Formula  System  Functional  Remark  Core-level Ti 2p3/2 binding energy (from the Fermi level, calibrated to one measured line) [eV]
clean (100) surface of TiN  surface Ti atom (bonded to 5 N, and to N of the adsorbate; 0.1 Å below the adsorbate-free surface's top heavy atom) beside intact adsorbed MeNH2, coverage 0.86 per nm²  RPBE ΔSCF on r²SCAN+rVV10 geometries  its lab check passed, but had no case like this; its calibration, in a metal, may not carry over  454.86